Calculated properties

a-Ta0.67Nb0.17La0.16Ox by r²SCAN (remark: a learned potential made the glass) => ε(0) 20.2
amorphous Sb13Se87 by r2SCAN+rVV10 (remark: a learned potential made the glass) => mass density (ρ) 4.570 g/cm³, modulus of elasticity in tension 14.1 GPa, average bond length 2.466 Å, ΔEf 0.0141 eV/atom